Calculated properties

Formula	System	Functional	Remark	Result
a-InGaZnO4 obtained at a quenching rate of 3 K ps⁻¹	Zn atom (bonded to 4 O; 3.58 Å from the defect) at an O vacancy holding two H (charge +2; as one H on metal and a hydroxyl; the missing O was bonded to 2 In and 1 Ga; nearest metals Ga at 1.9 Å, In at 2.0 Å, In at 2.3 Å, Ga at 3.3 Å and Zn at 3.6 Å)	HSE06 on r²SCAN geometries	such values missed their lab check; a learned potential made the glass	quadrupole coupling C_Q of ⁶⁷Zn 31.3 MHz
polar o-HfO2 with 9.38% of the cations replaced by Ti	at zero stress, single quasirandom Hf29Ti3O64 supercell without domain walls, tensor axes: 1 long axis, 3 along P (P = 0 in fluorite)	r2SCAN meta-GGA	not checked against measurements	piezoelectric constant d33 -3.1 pm/V; piezoelectric constant d31 -13.2 pm/V; piezoelectric constant d32 -2.3 pm/V; piezoelectric constant d15 -8.6 pm/V; piezoelectric constant d24 4.9 pm/V; piezoelectric constant d33,f of a clamped film (along c) -5.58 pm/V